Simulation summary

compound  space group  method  result
CuIrV2  P4/mmm  vdW-DF-cx  electronic density of states near the Fermi level (within about 0.2 eV) 1.320 states/eV per atom; mean Fermi speed 3.029 10⁵ m/s
Ga2ZnPt3  P4/mmm  SCAN  electronic density of states near the Fermi level (within about 0.2 eV) 0.267 states/eV per atom